Calculated properties

non-crystalline InGaZnO4, O atom (neighbours Ga at 2.02 Å (which has 5 O), In at 2.08 Å (5 O), In at 2.10 Å (5 O), Zn at 2.40 Å (5 O); 2.55 Å from the defect) at an O vacancy with one H 2.2 Å away (charge -1; as H on metal; the missing O was bonded to 1 In, 1 Ga and 1 Zn; the metals nearest to the vacant site are In at 1.6 Å, Ga at 1.7 Å, Zn at 2.5 Å, Zn at 2.7 Å and Ga at 3.7 Å) by HSE06 ΔSCF on r²SCAN geometries (remark: not checked against measurements; a learned potential made the glass; metals trap two of the electrons, and in HSE06 such forms are almost never as stable as charge +1; without the cell's charged background, about 0.2 eV higher per unit of positive charge) => oxygen 1s core-level binding energy minus its mean value in the film without defects -0.49 eV
indium gallium oxide (amorphous, 3 In per 1 Ga), O atom (neighbours Ga at 1.88 Å (which has 4 O), In at 2.17 Å (5 O), In at 2.19 Å (6 O), In at 2.29 Å (6 O)), quenched sample no. 5, free of defects by r²SCAN ΔSCF (remark: not checked against measurements; a learned potential made the glass) => oxygen 1s core-level binding energy minus its mean value in the film without defects 0.59 eV
adsorbate-free Si(111) (2×2) surface with adatoms and rest atoms, O atom (bonded to C, and to Si of the surface) of intact adsorbed acetic acid, adsorbed at an areal density of 0.65/nm² by PBEsol ΔSCF on r²SCAN+rVV10 geometries (remark: not checked against measurements; the real surface's full reconstruction is left out; at best metastable, as a reacted form is lower; a bond of the surface opens) => O 1s XPS chemical shift referenced to the O atom bonded to C in the free AcOH molecule -2.00 eV
amorphous ZrO2 on amorphous Al2O3, O atom (bonded to 2 Zr at 1.92 to 1.93 Å with an angle of 151°; 2.9 Å from the defect's centre; 2.9 Å into the amorphous ZrO2 from the interface) at an O vacancy (charge 0; 5.7 Å into the amorphous ZrO2 from the interface) in a stack by PBEsol ΔSCF on HSE06 geometries (remark: atoms' shifts narrowly missed their lab check; one small model of the interface; includes a wider rearrangement of the stack) => ΔEB(O 1s) referenced to the average line position inside the a-ZrO2 layer without the defect -0.13 eV, O 1s binding energy shift due to initial-state effects, relative to the line averaged over the interior of the amorphous ZrO2 before the defect is introduced -0.18 eV, total minus initial-state O 1s BE shift, both measured from the mean line inside the amorphous ZrO2 with the defect absent 0.05 eV